Task: estimate the HSE result for a (11-20)-oriented surface of magnesium lead tin sulfide MgPb2Sn2S5 (space group R3m) (6.0-Å-thick slab).
Answer: mean NN distance 2.514 Å, height difference between the highest and lowest nuclei in the film 4.183 Å and min. internuclear distance 2.332 Å